[r²SCAN+rVV10] SrPb (Cmcm, orthorhombic): magnetic moment per atom = 0.00 μB/atom
[vdW-DF-cx] Ge2Sb2Te2Se3 (P-3m1, trigonal): crystallographic density Dx = 6.16 g cm⁻³, electronic density of states at the Fermi level N(EF) = 0.00 per eV per atom
[r²SCAN+rVV10] Rb2PtI6 (I4/m, tetragonal): formation energy = -0.91 eV/atom
[r2SCAN meta-GGA] CuIn3 (P4/mmm, tetragonal): crystallographic density Dx = 7.89 g cm⁻³, formation energy with respect to competing phases = 116 meV atom⁻¹, cohesive energy of the solid = 2.72 eV/atom, electronic density of states at the Fermi level N(EF) = 0.38 per eV per atom
[r2SCAN meta-GGA] RhCd2 (I4/mmm, tetragonal): magnetic moment per atom = 0.00 μB/atom
[PBEsol, at 300 K with vibrations] LaY3 (Pm-3m, cubic): PBEsol volume at 300 K including vibrational effects = 32.12 Å3/atom
[DFT (PBEsol)] SrIn2Pb2 (I4/mmm, tetragonal): crystallographic density Dx = 7.71 g cm⁻³, electronic density of states at the Fermi level N(EF) = 0.54 per eV per atom
[r2SCAN meta-GGA] Ba2ZnAs2 (Ibam, orthorhombic): magnetic moment per atom = 0.00 μB/atom
[DFT (PBEsol)] SrMg7P (I4mm): V/N = 23.2 Å3/atom
[r²SCAN+rVV10] SrThBr6 (Pmma, orthorhombic): static k value = 9.9
[r2SCAN meta-GGA] Na3TbCl6 (R3, rhombohedral): ε∞ = 2.56, minimum optical phonon frequency at q = 0 = 77 cm^-1, wavenumber of the highest vibrational mode at the Brillouin zone center with TO–LO splitting = 280 cm^-1, mean wavenumber of the polar vibrational modes = 136 cm^-1
[DFT (PBEsol)] SrNiP (P-6m2): resistivity of a square wire of width 8 nm at 300 K = 20.4 μΩ-cm